First-principles data

Pd4Ge in Cmmm; rev-vdW-DF2; electronic density of states near the Fermi level (within about 0.2 eV) 0.459 states/eV per atom
Sr2SnS3 in C2/c, (110) surface, 10.8 Å film; HISS; calculated electronic band gap 2.9 eV
Ba2GeAs2 in P2_1/c; r2SCAN; median energy of optical transitions 3.242 eV
ordered HgS0.5Se0.5 in I-42d, Se-site Bi (Bi_Se), 1-in-10 replacement; r2SCAN; energy of substitution 1.8 eV